DFT results

Sr2MnTiO6(111) surface (Fm-3m), outermost layer half a layer of Mn, subsurface SrO3; r2SCAN+U; occupied surface-state energy relative to the VBM: 0.11 eV; empty surface state depth below EC: 0.49 eV; azimuthally averaged tensile surface stress: -2.6 N/m
alpha-SrCN2(100) surface (Pnma), outermost layer N, subsurface Sr; r2SCAN; occupied surface-state energy relative to the VBM: 0.31 eV; empty surface state depth below EC: 0.17 eV; azimuthally averaged tensile surface stress: -0.3 N/m
La2CuSbS5 (Ima2), (100) surface, ending in half a plane of LaSbS over 2 S; r2SCAN; occupied surface-state energy relative to the VBM: 0.13 eV; azimuthally averaged tensile surface stress: 0.9 N/m
NaBr·2H2O(100) surface (P21/c), outermost layer 2 H, subsurface Br; r2SCAN+rVV10; occupied surface-state energy relative to the VBM: 0.33 eV; azimuthally averaged tensile surface stress: 0.3 N/m
SrMgAsF(102) surface (P4/nmm), outermost layer MgF, subsurface As; r2SCAN; occupied surface-state energy relative to the VBM: 0.39 eV; azimuthally averaged tensile surface stress: 1.1 N/m
Al4Sb3As(100) surface (P-43m), outermost layer half a layer of Sb, subsurface 2 Al; r2SCAN+rVV10; occupied surface-state energy relative to the VBM: 0.15 eV; azimuthally averaged tensile surface stress: 1.4 N/m
MgGaO(BO3) (Pnma), (001) face, outermost layer half a layer of O, subsurface Ga; r2SCAN; occupied surface-state energy relative to the VBM: 0.15 eV; azimuthally averaged tensile surface stress: 0.8 N/m
Ca2CoTeO6(010) surface (P21/c), outermost layer O, subsurface O; r2SCAN+U; occupied surface-state energy relative to the VBM: 0.13 eV; azimuthally averaged tensile surface stress: 0.0 N/m
Mg(OH)F(101) surface (Pnma), outermost layer H, subsurface F; r2SCAN; occupied surface-state energy relative to the VBM: 0.48 eV; empty surface state depth below EC: 0.49 eV; azimuthally averaged tensile surface stress: 0.2 N/m
RbH2PO3(011) surface (P21/c), outermost layer H, subsurface H2O4; r2SCAN; occupied surface-state energy relative to the VBM: 0.55 eV; azimuthally averaged tensile surface stress: 0.1 N/m
Ba2CuWO6 (I4/mmm), (101) surface, ending in half a plane of Cu over BaO2; r2SCAN; occupied surface-state energy relative to the VBM: 0.12 eV; empty surface state depth below EC: 0.71 eV; azimuthally averaged tensile surface stress: -0.6 N/m
LaNb3O9(001) surface (P21/m), outermost layer 2 O, subsurface La; r2SCAN; occupied surface-state energy relative to the VBM: 0.36 eV; azimuthally averaged tensile surface stress: -1.2 N/m
Mg3PdO2(BO3)2(111) surface (C2/m), outermost layer O, subsurface half a layer of Mg2B2, 2 O, O and MgPd; r2SCAN; occupied surface-state energy relative to the VBM: 0.46 eV; empty surface state depth below EC: 0.67 eV; azimuthally averaged tensile surface stress: 0.2 N/m
Sr3Ge2B6O16 (P-1), (011) surface, ending in O over SrO; r2SCAN; occupied surface-state energy relative to the VBM: 0.49 eV; azimuthally averaged tensile surface stress: 0.0 N/m
pyrochlore Y2Ti2O7(110) surface (Fd-3m), outermost layer half a layer of YTi, subsurface 2 O; r2SCAN; occupied surface-state energy relative to the VBM: 0.21 eV; azimuthally averaged tensile surface stress: 1.6 N/m
orthorhombic LaBO3(001) surface, outermost layer O, subsurface La; r2SCAN; occupied surface-state energy relative to the VBM: 0.21 eV; azimuthally averaged tensile surface stress: 0.8 N/m
BaAg2S2(0001) surface (P-3m1), outermost layer Ag, subsurface S; r2SCAN; occupied surface-state energy relative to the VBM: 0.21 eV; azimuthally averaged tensile surface stress: 0.4 N/m
Rb2ZnBr4(001) surface (P21/c), outermost layer Br, subsurface Rb; r2SCAN+rVV10; occupied surface-state energy relative to the VBM: 0.15 eV; azimuthally averaged tensile surface stress: 0.0 N/m
K2PdS2(001) surface (Immm), outermost layer K, subsurface PdS2; r2SCAN; occupied surface-state energy relative to the VBM: 0.15 eV; azimuthally averaged tensile surface stress: 0.3 N/m
ScAlTeO6(10-12) surface (P-31c), outermost layer 2 O, subsurface 2 O and AlTe; r2SCAN; occupied surface-state energy relative to the VBM: 0.95 eV; empty surface state depth below EC: 0.79 eV; azimuthally averaged tensile surface stress: 1.0 N/m
RbBF4(100) surface (Pnma), outermost layer F (out of 3 F), subsurface B, 2 F (out of 3 F) and F; r2SCAN; occupied surface-state energy relative to the VBM: 0.60 eV; azimuthally averaged tensile surface stress: 0.1 N/m
Bi2Fe4O9 (Pbam), (100) surface, ending in Bi over FeO; r2SCAN+U; occupied surface-state energy relative to the VBM: 0.39 eV; azimuthally averaged tensile surface stress: 0.0 N/m
Gd2IrO6(001) surface (P212121), outermost layer O, subsurface O, O and Ir; r2SCAN; occupied surface-state energy relative to the VBM: 0.69 eV; azimuthally averaged tensile surface stress: -0.1 N/m
ZnV2O6 (Pbcn), (010) surface, ending in 2 O over 4 O; r2SCAN; occupied surface-state energy relative to the VBM: 0.22 eV; azimuthally averaged tensile surface stress: -0.7 N/m